{"compound": "low-cristobalite SiO2(101) with 4.9 single silanol groups per square nanometre", "system": "reaction Hf-O-H* + LaCp3 → Hf-O-La(C5H5)2* + CpH (next cycle's ligand exchange; following O-H* + HfCl4 → O-HfCl3* + HCl and then O-HfCl3* + H2O → O-HfCl2(OH)* + HCl and then O-HfCl2(OH)* + H2O → O-HfCl(OH)2* + HCl and then O-HfCl(OH)2* + H2O → O-Hf(OH)3* + HCl; the grafted Hf is bonded to one O and one OH of the surface), in-plane supercell area 1.63 nm²", "method": "r2SCAN+rVV10", "ZPE(TS) − ZPE(adsorbed state) [eV]": -0.12, "zero-point energy correction to the transition-state energy relative to the separated reactants [eV]": -0.08, "zero-point energy correction to the adsorption energy before reaction [eV]": 0.04, "ΔE_ZPE of the overall reaction, from separated reactants to separated products [eV]": 0.00}
{"compound": "reaction Mo(PhEt)2* → Mo(cyclo[C(CHCH3)CHCHCHCHCH])(PhEt)* + H* on Mo(321)", "system": "PhEt: ethylbenzene", "method": "optB88-vdW//rev-vdW-DF2", "remark": "the same calculation in rev-vdW-DF2 missed its lab check", "activation barrier relative to the adsorbed reactant [eV]": 0.51, "transition-state energy relative to the gas-phase reactant [eV]": -5.02}
{"compound": "bare copper(111)", "system": "reaction Ta(NMe2)5 → C10H29N5Ta* + H* (by C-H scission; Ta(NMe2)5 = pentakis(dimethylamido)tantalum) at a full inhibitor layer of acetic acid (bound by AcOH → C2H3O2* + ½ H2; 6.7 per nm²), less one molecule per cell,, 1.48 nm² supercell, gas pressure 10 Pa", "method": "transition-state theory on rev-vdW-DF2//r2SCAN+rVV10", "remark": "not checked against measurements; the inhibitors move aside, over an unknown barrier; with estimated vibrations", "Arrhenius activation energy Ea with the adsorbed state as initial state, T = 250 °C [eV]": 1.80, "log10 of the surface reaction rate constant relative to the adsorbed state, k in s⁻¹, T = 250 °C": -3.2, "common logarithm of the rate coefficient for the reverse process (per second) at 250 °C": -1.3, "log10 of the probability of reaction per gas-surface collision at 250 °C": -17.7}
{"compound": "wurtzite-type GaN with lutetium substituted on 25% of the cation sites", "system": "zero stress, single Ga36Lu12N48 SQS, monodomain state", "method": "DFT (PBEsol)", "remark": "the same calculation in r2SCAN+rVV10 missed its lab check", "piezoelectric strain constant d33 [pm/V]": 9.9, "piezoelectric strain constant d31 [pm/V]": -4.2, "piezoelectric strain constant d15 [pm/V]": -3.9, "effective thin-film piezoelectric constant d33,f, clamped in plane, along c [pm/V]": 6.04}
{"compound": "electron-attachment-induced dissociation of gaseous BBr3(thf) into Br and a loose complex of fragments with overall formula BBr2(thf)⁻", "system": "thf: tetrahydrofuran", "method": "PBE0-D3(BJ)//ωB97X-D3(BJ)", "remark": "not checked against measurements", "0 K thermochemical threshold energy [eV]": 3.22}
{"compound": "diamond cubic Si", "space_group": "Fd-3m", "system": "Pt on Si's site next to interstitial F, charge 0, spin 1/2, about Cs symmetry, nucleus: Pt with 4 Si at 2.25 to 2.35 Å, part of the defect and with the most spin", "method": "PBEsol on HSE06 geometries", "remark": "not a gapped ground state in this method; sensitive to the k-mesh", "site spin magnetisation (Voronoi-cell integration) [electrons]": 0.130}
{"compound": "single O2 molecule in an interstitial position in amorphous 5:1 In-Zn oxide", "system": "at the edge of a void, where it stays an S = 1 O2 molecule at net charge 0, neither O attached to a metal atom", "method": "HSE06 (relaxed in HSE06)", "remark": "a learned potential made the glass; not checked against measurements, and a related check on crystals missed; one site in one model; includes a lasting rearrangement of the glass", "(0/-2) charge transition level below the CBM [eV]": -0.03, "(-1/-2) charge transition level below the CBM [eV]": -0.10}
{"compound": "unsupported 4-cation-layer (100) slab cleaved from ferroelectric o-ZrO2 (Pca21)", "system": "c as the polar axis, uptake of 2 H2O per surface in a 26 Å² cell", "method": "r2SCAN+rVV10", "remark": "not checked against measurements", "mean Bader charge of the cations in cation layer 1, counted inward from the surface and averaged over the two faces [e]": 2.67, "mean Bader charge of the cations in cation layer 2, counted inward from the surface and averaged over the two faces [e]": 2.68}
{"compound": "monoclinic hafnium dioxide", "space_group": "P21/c", "system": "arsenic replacing oxygen, threefold-coordinated O site, charge state -1, As displaced off-site on relaxation", "method": "HSE06 hybrid DFT", "d(As–Hf) for the 2 closest Hf neighboring As or its starting site [Å]": 2.45, "As–Hf bond-stretching force constant k (2 closest Hf among the neighbours of As and of its original site) [eV/Å²]": 12.2, "interatomic distance from As to its 3rd nearest Hf among the neighbours of As and of its original site [Å]": 2.64, "stretching constant k(As–Hf) for the 3rd nearest Hf among atoms neighboring As or its starting site [eV/Å²]": 5.1, "interatomic distance between As and the closest of the oxygen atoms neighboring it or its unrelaxed position [Å]": 2.79, "As–O stretching force constant for the nearest O among the neighbors of As and of its initial site [eV/Å²]": 3.9}
{"compound": "a single Cl adatom on Ta(110)", "method": "transition-state theory on RPBE with r2SCAN+rVV10's prefactor", "remark": "the same calculation in r2SCAN+rVV10 missed its lab check on barriers", "adatom hop rate per path along the easy diffusion direction at 25 °C [s⁻¹]": 4.1e+07, "adatom hop rate per path along the easy diffusion direction at 100 °C [s⁻¹]": 3.4e+08, "adatom hop rate per path along the easy diffusion direction at 250 °C [s⁻¹]": 3.9e+09, "adatom hop rate per path along the easy diffusion direction at 400 °C [s⁻¹]": 1.5e+10}
{"compound": "cubic gallium(III) arsenide (GaAs)", "space_group": "F-43m", "system": "C on Ga's site at the antiphase boundary on (110), boundary with a lateral offset from the ideal structure, +1 charge state, energy at its bulk site set to zero", "method": "PBEsol on rescaled r2SCAN geometries (VASP)", "remark": "not checked against measurements; the reference site may not be converged", "site energy at 0.9 Å from the fault center with 1 Ga and 3 As neighbors [eV]": -0.693, "relative energy of the site adjacent to 4 arsenic atoms at a distance of 3.0 Å from the middle of the fault [eV]": 0.088}
{"compound": "amorphous TiSi2O6", "system": "reaction Ti-O + H2O → Ti-OH + H-O of one molecule with one Ti-O bond, at one 1.8 Å bond picked as typical, with the attacked Ti bonded to 5 O, and the leaving O to 1 Si and 1 Ti at an angle of 123° to the bond", "method": "PBE0-D3(BJ) on r2SCAN+rVV10 geometries", "remark": "a learned potential made the glass; the attacked bond doesn't fully break; a higher saddle may lie on the way", "calculated zone-center band gap of the transition-state supercell [eV]": 5.43}